Computed values

r²SCAN run on InAl2Sb3 (space group No. 36) finished: atomic volume = 31.2 Å^3/atom
r²SCAN run on Ti2MnFe2Si (space group No. 63) finished: E_form = -0.46 eV/atom